Within r2SCAN+SOC, holes in SrZnAsF [P4/nmm] (remark: The undoped crystal's own electrons and holes change the coefficient by 10 μV/K or more up to 10¹⁸ per cm³ at 900 K, and the second set's often at heavier doping and lower temperature too. Those values hang on the gap, and on giving electrons and holes the same relaxation time. r2SCAN usually makes a gap too narrow. HSE06 gives these bands a gap of 1.42 eV) is found to have a Seebeck coefficient at 300 K (doping 1e+18 per cm³) of 522 μV/K, a Seebeck coefficient at 300 K (doping 1e+19 per cm³) of 328 μV/K, a Seebeck coefficient at 300 K (doping 1e+20 per cm³) of 165 μV/K and a Seebeck coefficient at 300 K (doping 1e+21 per cm³) of 55 μV/K.
P-type transport in Al₂O₄Sr [P6₃, hexagonal] was studied in r2SCAN+SOC, where its Seebeck coefficient at 300 K (doping 1e+18 per cm³) equals 657 μV/K, its Seebeck coefficient at 300 K (doping 1e+19 per cm³) equals 459 μV/K, its Seebeck coefficient at 300 K (doping 1e+20 per cm³) equals 264 μV/K and its Seebeck coefficient at 300 K (doping 1e+21 per cm³) equals 84 μV/K.
Within r2SCAN+SOC, holes in Zn3Se2S [Cc] is found to have a Seebeck coefficient at 300 K (doping 1e+18 per cm³) of 510 μV/K, a Seebeck coefficient at 300 K (doping 1e+19 per cm³) of 317 μV/K, a Seebeck coefficient at 300 K (doping 1e+20 per cm³) of 147 μV/K and a Seebeck coefficient at 300 K (doping 1e+21 per cm³) of 55 μV/K.
Within r2SCAN+SOC, p-type transport in Bi₂SSe₂ [R3m, rhombohedral] (remark: The undoped crystal's own electrons and holes change the coefficient by 10 μV/K or more up to 10¹⁸ per cm³ at 300 K, up to 10¹⁹ at 600 K and up to 10²⁰ at 900 K, and the second set's often at heavier doping and lower temperature too. Those values, of which some even have their sign reversed, hang on the gap, and on giving electrons and holes the same relaxation time. r2SCAN usually makes a gap too narrow. HSE06 gives these bands a gap of 0.38 eV) is found to have a Seebeck coefficient at 300 K (doping 1e+18 per cm³) of 426 μV/K, a Seebeck coefficient at 300 K (doping 1e+19 per cm³) of 266 μV/K, a Seebeck coefficient at 300 K (doping 1e+20 per cm³) of 170 μV/K and a Seebeck coefficient at 300 K (doping 1e+21 per cm³) of 61 μV/K.
Within r2SCAN+SOC, negative charge carriers (e⁻) in spinel Al₂S₄Zn is found to have a Seebeck coefficient at 300 K (doping 1e+18 per cm³) of -479 μV/K, a Seebeck coefficient at 300 K (doping 1e+19 per cm³) of -285 μV/K, a Seebeck coefficient at 300 K (doping 1e+20 per cm³) of -118 μV/K and a Seebeck coefficient at 300 K (doping 1e+21 per cm³) of -34 μV/K.
Within HSE06+SOC, holes in NaCuTe [P4/nmm] is found to have a Seebeck coefficient at 300 K (doping 1e+18 per cm³) of 394 μV/K, a Seebeck coefficient at 300 K (doping 1e+19 per cm³) of 213 μV/K, a Seebeck coefficient at 300 K (doping 1e+20 per cm³) of 102 μV/K and a Seebeck coefficient at 300 K (doping 1e+21 per cm³) of 43 μV/K.
Within HSE06+SOC, p-type transport in thortveitite-type Ge₂In₂O₇ is found to have a Seebeck coefficient at 300 K (doping 1e+18 per cm³) of 703 μV/K, a Seebeck coefficient at 300 K (doping 1e+19 per cm³) of 505 μV/K, a Seebeck coefficient at 300 K (doping 1e+20 per cm³) of 309 μV/K and a Seebeck coefficient at 300 K (doping 1e+21 per cm³) of 136 μV/K.
P-type transport in paraelectric ISSb [Pnma, orthorhombic] was studied in HSE06+SOC, where its Seebeck coefficient at 300 K (doping 1e+18 per cm³) equals 607 μV/K, its Seebeck coefficient at 300 K (doping 1e+19 per cm³) equals 410 μV/K, its Seebeck coefficient at 300 K (doping 1e+20 per cm³) equals 217 μV/K and its Seebeck coefficient at 300 K (doping 1e+21 per cm³) equals 81 μV/K.